Calculated properties

We ran r²SCAN+D3(BJ) on P substituting for Se (6-fold site) in Bi3Se4 (space group R-3m) (1 in 16) and found that its substitution energy E_sub is 0.5 eV.